Q: What does PBEsol give for interstitial Al in C (space group Fd-3m) (charge +2, 1 unpaired electron) (remark: from a small supercell, whose images affect the defect strongly)?
A: The d(Al–C) for the 5th nearest C atom is 1.79 Å, the Al–C stretching force constant for the 5th nearest C atom is 20.9 eV/Å², the Al–C distance (6th to 7th nearest C atoms) is 1.91 Å, the bond-stretching force constant k between Al and its 6th through 7th closest C atoms is 13.5 eV/Å², the Al–C distance (8th to 9th nearest C atoms) is 1.93 Å and the bond-stretching force constant k between Al and its 8th through 9th closest C atoms is 12.4 eV/Å².

Task: estimate the PBEsol result for an Al interstitial defect in 4H-silicon carbide (4H polytype, charge +3).
Answer: Al–C distance to the 4 nearest C neighbors 1.89 Å, longitudinal force constant ΦL(Al–C) for the 4 C atoms nearest to Al 12.3 eV/Å², Al–Si distance to the 6 nearest Si neighbors 2.37 Å and longitudinal force constant ΦL(Al–Si) for the 6 Si atoms nearest to Al 9.2 eV/Å²